Computed values

We ran r2SCAN on TiNbNi₂ in Imma, orthorhombic and found that its mean separation ⟨d⟩ between niobium and its 14 closest neighbors is 2.839 angstrom.

We ran r2SCAN on Ta₂TiNb₃W₈Cr₂ in Pm, monoclinic and found that its mean separation ⟨d⟩ between niobium and its 14 closest neighbors is 2.956 angstrom and its mean separation ⟨d⟩ between titanium and its 14 closest neighbors is 2.947 angstrom.